Computed values

compound & system & method & remark & Ru 3d5/2 binding energy (referenced to the Fermi level, calibrated to one measured line) [eV] & ΔBE(Ru 3d5/2) vs. the substrate peak [eV] \\
\hline
0.25 ML O(hcp)/Ru(0001)-(2×2) & surface Ru atom (bonded to H, O and 9 Ru; 1.1 Å below the adsorbate-free surface's top heavy atom; one of 4 alike) beside the adsorbed product of the step H2 → H* + H* (H2 dissociates at a bond to H), coverage 0.99 × 10¹⁴ cm⁻² & RPBE ΔSCF on r²SCAN+rVV10 geometries & the product may have lower forms & 280.07 & 0.08 \\